DFT results

Crystal & Space group & System & Method & Remark & Result & experimental value \\
\hline
monoclinic PbInTe & C2/m, #12 & - & r²SCAN & - & density of states within about 0.4 eV of the Fermi energy 0.191 states/eV per atom & - \\
CsSrBr3 & R-3 & neutral Br vacancy, 30-atom cell, from the pure elements & LDA & doubtful: it includes the strain energy of another functional's geometry & E$_{form}$ 5.13 eV & - \\
tetragonal SnPd$_5$Y & P4/mmm, #123 & - & HSE06 & - & density of states within about 0.4 eV of the Fermi energy 0.159 states/eV per atom & - \\
orthorhombic NiHfP & Pnma, #62 & substitutional vanadium impurity at the Hf site, 1 in 8 & N12 & doubtful: it includes the strain energy of another functional's geometry & substitution energy 1.12 eV & - \\
monoclinic Sb$_6$TeSe$_3$ & Pm, #6 & - & r²SCAN & - & formation energy -0.10 eV/atom & - \\
(001)-oriented monoclinic Cu$_6$Ni$_5$ surface & C2/m, #12 & 10.7 Å film & EAM (force field) & - & surface energy γ 2.74 J/m2 & - \\
(010)-oriented monoclinic In$_2$Rb$_2$As$_2$O surface & C2/m, #12 & 10.7 Å film & r²SCAN & - & E$_{vac}$ − E$_{CBM}$ 3.10 eV & - \\
(10$\bar{1}$0)-oriented rhombohedral Cu$_2$NiPd surface & R$\bar{3}$m, #166 & 6.0 Å film & SevenNet-l3i5 (machine-learned potential) & - & surface energy γ 1.55 J/m2 & - \\
monoclinic AlSBr & C2/m, #12 & substitutional Mg impurity at the Al site, 1 in 12 & rVV10 & - & computed max. energy gap near E$_F$ 2.887 eV; computed energy gap between occupied and unoccupied states 0.058 eV & - \\
HfPt9Sn2 & P4/mmm & Cu substituting for Pt (site 3 of 4), 1 in 36 & PBEsol & - & substitution energy 0.33 eV & - \\
monoclinic SnGeSe$_4$ & C2/c, #15 & - & N12 & doubtful: the gap is so narrow that the bands may be inverted & directionally averaged hole effective mass (harmonic mean) 0.411 m₀ & - \\
chalcopyrite zinc germanium diarsenide & I$\bar{4}$2d, #122 & - & evGW0@PBEsol & - & computed max. energy gap near E$_F$ 0.867 eV; computed energy gap between occupied and unoccupied states 0.867 eV & band gap 1.15 eV (chalcopyrite, 300 K) \\